DFT results

crystal  system  functional  remark  result
gas-phase reaction ScEt3 → ScHEt2 + C2H4  -  ωB97M-V//PBE0-D3(BJ)  not checked against measurements; the saddle lies below the separated products  one-step activation enthalpy at 298 K 75.8 kJ/mol; Gibbs free energy of activation at 298 K and 1 bar (one step) 83 kJ/mol; Gibbs free energy of activation at 500 K and 1 bar (one step) 86 kJ/mol; Gibbs free energy of activation at 700 K and 1 bar (one step) 89 kJ/mol
gaseous Mo(NtBu)Br2  name: dibromo(tert-butylimido)molybdenum  ωB97M-V//ωB97X-D3(BJ)  -  spin multiplicity of the ground state 3
gas-phase reaction AsH2Et → AsH2 + Et  -  ωB97M-V//PBE0-D3(BJ)  -  bond dissociation energy at 298 K (as an enthalpy) 251.2 kJ/mol; Gibbs free energy of reaction at 298 K and 1 bar 198 kJ/mol; Gibbs free energy of reaction at 500 K and 1 bar 162 kJ/mol; Gibbs free energy of reaction at 700 K and 1 bar 126 kJ/mol
Chevrel-phase lanthanum molybdenum sulfide  r2SCAN-optimized geometry  PBEsol + Boltzmann transport with a constant relaxation time  the same calculation in r2SCAN missed its lab check on Hall coefficients for a constant mean free path; so anisotropic that a polycrystal's value can lie far from the mean  weak-field ordinary Hall coefficient at 295 K with the magnetic field along the a axis 9.67 ×10⁻¹⁰ m³/C; ordinary Hall resistivity per unit field ρ<sub>H</sub>/B at 295 K for weak B along c (negative for electron-like conduction) 53.0 ×10⁻¹⁰ m³/C; directionally averaged low-field Hall coefficient R<sub>0</sub> at T = 295 K 24.1 ×10⁻¹⁰ m³/C
splitting of chemisorbed SiClI<sub>2</sub> into adsorbed SiClI and an iodine adatom on Si-terminated NiSi<sub>2</sub>(111)  -  rev-vdW-DF2  not checked against measurements  ΔE<sub>rxn</sub> (species adsorbed separately) -0.09 eV
splitting of CCHC(CHC)CHC* into co-products CCHCCHC* and CHC* on the (0001) face of cobalt  -  RPBE//rev-vdW-DF2  -  forward barrier E<sub>a</sub>,fwd, referenced to the adsorbed reactant 1.16 eV
bare TiSi<sub>2</sub>(001) in the C54 phase  reaction [C4H9S]* + HfCl4 → Cl* + [C4H9S]HfCl3 at a full inhibitor layer of butanethiol (bound by BuSH → C4H9S* + H*; 5.1 per nm²), cell footprint 1.57 nm², gas pressure set to 10 Pa  transition-state theory on optB88-vdW//r2SCAN+rVV10  not checked against measurements; other bonds change too; the slab has a lower form; with estimated vibrations  log10[k<sub>des</sub>(product) (s⁻¹)] at 250 °C 12.7
amorphous In-Ga oxide (In:Ga = 3:1)  In atom (bonded to 4 O; to 5 O without the defect; 2.26 Å from the defect) at an O vacancy (charge 0; the missing O was bonded to 3 In; nearest metals In at 1.8 Å, In at 2.2 Å, In at 2.3 Å, In at 2.8 Å and Ga at 3.8 Å)  r²SCAN  such values missed their lab check, which had only other elements; a learned potential made the glass  indium-115 quadrupolar coupling C_Q 238 MHz; quadrupole asymmetry parameter η 0.30